formula	system	functional	result
[Ge(C₇H₅O₃)(OH)₃(H₂O)] species in an aqueous medium	trigonal bipyramidal, singlet, ligand bound by 1 carboxyl O, protonated at phenolic O; ligand, in any protonation state: salicylate	B3LYP-D4/C-PCM with no outer waters	O-H bond length of the most positive H 0.973 Å; zero-point energy 462.8 kJ/mol; coordination number of Ge 5
aqueous species Ge(C₂H₄O₂)(OH)(H₂O)⁺	distorted trigonal pyramidal, singlet, ligand bound by 1 carboxyl O, protonated at carboxyl O; ligand, in any protonation state: acetate	B3LYP-D4/C-PCM with no outer waters	O-H bond length of the most positive H 0.975 Å; zero-point energy 261.7 kJ/mol; coordination number of Ge 3
[Hf(C₈H₄O₄)(OH)₂(H₂O)₃] species in an aqueous medium	distorted pentagonal bipyramidal, singlet, ligand bound by 2 carboxyl O; ligand, in any protonation state: phthalate	B3LYP-D4/C-PCM with no outer waters	O-H bond length of the most positive H 0.971 Å; zero-point energy 541.5 kJ/mol; coordination number of Hf 7
aqueous [ReO3(H2PO4)(H2O)2]	distorted octahedral, singlet, ligand bound by 1 phosphoryl O, protonated at phosphoryl O ×2; ligand, in any protonation state: phosphate	B3LYP-D4/C-PCM with no outer waters	O-H bond length of the most positive H 0.975 Å; zero-point energy 262.8 kJ/mol; coordination number of Re 6
aqueous [RuO2(C2H3O2)(OH)(H2O)]	trigonal bipyramidal, triplet, ligand bound by 1 carboxyl O; ligand, in any protonation state: acetate	B3LYP-D4/C-PCM with no outer waters	O-H bond length of the most positive H 0.975 Å; zero-point energy 251.4 kJ/mol; coordination number of Ru 5
[TiO(C₉H₆NO)(OH)₃]²⁻ in aqueous solution	distorted octahedral, singlet, ligand bound by 1 phenolic O and 1 ring N; ligand, in any protonation state: 8-hydroxyquinolinate	B3LYP-D4/C-PCM with no outer waters	O-H bond length of the most positive H 0.967 Å; zero-point energy 445.6 kJ/mol; coordination number of Ti 6
[Sr(C₂H₄NO₂)(OH)(H₂O)₆] species in an aqueous medium	distorted dodecahedral, singlet, ligand bound by 1 carboxyl O; ligand, in any protonation state: glycinate	B3LYP-D4/C-PCM with no outer waters	O-H bond length of the most positive H 0.969 Å; zero-point energy 585.4 kJ/mol; coordination number of Sr 8
[Zn(C₁₀H₈N₂)(H₂O)₄]²⁺ in aqueous solution	octahedral, singlet, ligand bound by 2 ring N; ligand, in any protonation state: 2,2′-bipyridine	B3LYP-D4/C-PCM with no outer waters	O-H bond length of the most positive H 0.972 Å; zero-point energy 676.3 kJ/mol; coordination number of Zn 6
[LaCl₂(OH)(H₂O)₄] species in an aqueous medium	distorted pentagonal bipyramidal, singlet	B3LYP-D4/C-PCM with no outer waters	O-H bond length of the most positive H 0.971 Å; zero-point energy 279.6 kJ/mol; coordination number of La 7
aqueous [Hf(C4H4O4)(OH)2(H2O)2]	octahedral, singlet, ligand bound by 2 carboxyl O; ligand, in any protonation state: succinate	B3LYP-D4/C-PCM with no outer waters	O-H bond length of the most positive H 0.972 Å; zero-point energy 405.5 kJ/mol; coordination number of Hf 6